Computed values

Task: estimate the a mean-field microkinetic model on RPBE//rev-vdW-DF2 (worse than guessing on published processes) result for thermal ALD of Mo on Mo(321) from MoCl5, then Si2H6 (doses: 10 Pa for 2 s then 100 Pa for 10 s, with 5 s purges) (remark: this model missed its lab check; every site acts as a step edge in the model; some by-products' volatility is assumed; etching; that may be false, as this functional puts deposition too far uphill; etching may be this functional's error).
Answer: net Mo deposition per ALD cycle at 400 °C -31000 atoms/nm²